Ti3SnN2 in P63/mmc; DFT (r2SCAN); mass density 6.37 g/cm3; formation energy with respect to competing phases 33 meV atom⁻¹; crystal binding energy relative to isolated atoms 5.88 eV atom⁻¹; electronic density of states at the Fermi level N(E_F) 0.60 per eV per atom
cubic Sc2OsPt in Fm-3m; DFT (r2SCAN); total magnetic moment per atom 0.00 μB/atom
trigonal Li2CeN2 in P-3m1; hybrid DFT (HSE06); atomic volume 11.8 Å^3/atom
chalcopyrite copper gallium diselenide in I-42d; the study of doping limits (r²SCAN, against HSE06's band edges); n-type doping limit (E_CBM − E_F) 0.434 eV; E_F − E_V at the p-type doping limit -0.33 eV
YAsO3 in P21/m, (11-1) surface; DFT (r2SCAN); surface formation energy 0.38 J/m²
tetragonal Fe6PbSi in P4/mmm; DFT (r2SCAN); atomic volume 13.1 Å^3/atom
monoclinic Ga16Sn7TcO32 in Cm; DFT (r2SCAN); enthalpy of formation -1.77 eV atom⁻¹
tetragonal MgZr3Os2 in P4/mmm; r²SCAN+rVV10; atomic volume 18.6 Å^3/atom
(001) monoclinic Sc2Zr3N4 surface in C2/m; DFT (r2SCAN); surface formation energy 2.15 J/m²
orthorhombic Gd2WO6 in P212121; DFT (r2SCAN) (remark: the magnetic order is undecided); highest magnetic moment on any atom 6.87 μB; saturation magnetisation μ_0M_s 0.00 T; lowest energy among non-FM spin configurations, referenced to FM -1 meV per magnetic atom
monoclinic lanthanum tantalate; r²SCAN+rVV10; total magnetic moment per atom 0.00 μB/atom
triclinic Cs2PSe5 in P-1; r²SCAN+rVV10; bulk modulus K 14 GPa
orthorhombic LaIrIn4 in Pmma; DFT (r2SCAN); total magnetic moment per atom 0.00 μB/atom
monoclinic Cu3In2GaSe6 in C2; r²SCAN+rVV10; atomic volume 23.3 Å^3/atom
Cs2TaNiS4 in C2/c, (001) surface; r²SCAN+rVV10; ionization potential (IP) 3.55 eV
(114) tetragonal ZrNi2Al5 surface in I4/mmm; DFT (r2SCAN); F adsorption energy (r2SCAN) -1.723 eV
orthorhombic Ga2GeO5 in Pnnm; hybrid DFT (HSE06); computed lowest direct bandgap 4.50 eV; bandgap calculated with spin–orbit coupling (SOC) 4.50 eV; mass density 4.92 g/cm3; formation energy with respect to competing phases -4 meV atom⁻¹; vs lab value: density 4.98 g/cm³
tetragonal V6CrGa in I4/mmm; DFT (r2SCAN); enthalpy of formation -0.08 eV atom⁻¹
tetragonal Ba24NiSn7O40 in I-4; DFT (r2SCAN); mass density 5.90 g/cm3; formation energy with respect to competing phases 91 meV atom⁻¹; crystal binding energy relative to isolated atoms 5.15 eV atom⁻¹; electronic density of states at the Fermi level N(E_F) 0.19 per eV per atom
(111) Heusler Au2ZrIn surface in Fm-3m; DFT-PBEsol; surface formation energy 1.12 J/m²
triclinic Ba7Sr8BiO2(O2)15 in P1; DFT (r2SCAN) (remark: the magnetic order is undecided); highest magnetic moment on any atom 0.69 μB; saturation magnetisation μ_0M_s 0.02 T; lowest energy among non-FM spin configurations, referenced to FM 0.0 meV per magnetic atom
orthorhombic Hf3AlC in Cmcm, Mg in dilute solid solution; DFT-PBEsol; ΔH_sol(Mg on Al site) 0.73 eV; enthalpy of solution of Mg substituting for Al at the solubility limit 0.73 eV; volume change per Mg atom substituting for Al 3.9 Å³
monoclinic sodium orthothioborate in C2/c; r²SCAN+rVV10; shear modulus μ 17 GPa; elastic modulus (E) 42 GPa
orthorhombic CeCu4Al in Cmmm; DFT-PBEsol; highest magnetic moment on any atom 0.45 μB; saturation magnetisation μ_0M_s 0.07 T; abs(P(E_F)) 39 %; lowest energy among non-FM spin configurations, referenced to FM 4 meV per magnetic atom
cubic Al4Sb3N in P-43m; DFT (r2SCAN); total magnetic moment per atom 0.00 μB/atom
(10-10) hexagonal Nb3S4 surface in P63/m; DFT (r2SCAN); surface formation energy 0.80 J/m²
alpha-aluminum arsenate; derived from a search for surface states (r²SCAN); fraction of the bulk semilocal band gap retained at the surface 92 %
(20-1) monoclinic Ag2HgGeSe2S2 surface in C2; DFT (r2SCAN) (remark: perhaps lowered by a distortion); surface formation energy 0.31 J/m²
cubic ZnTi15N16 in Im-3m; DFT (r2SCAN); enthalpy of formation -1.82 eV atom⁻¹
triclinic S12A7 in P1; DFT (r2SCAN); total magnetic moment per atom 0.00 μB/atom
(001) tetragonal ZrMoN surface in P4/nmm; DFT (r2SCAN) (remark: on (001), nearest to N and Zr); r²SCAN barrier height ΔE‡ for dissociating adsorbed NH3 0.89 eV; kinetic barrier to dissociative adsorption of NH3 gas with the r2SCAN meta-GGA 0.15 eV; r2SCAN energy of NH3 fragments coadsorbed on neighboring sites 0.07 eV; transition-state energy E_TS for dissociative adsorption of NH3 (r²SCAN) 0.149 eV
Fe3Al2Si3 in P-1, interstitial Pd; the study of a defect (r²SCAN, against HSE06's band edges); defect formation energy at mid-gap under the most favorable growth conditions 3.52 eV; interstitial formation energy at mid-gap (elemental reference) 1.90 eV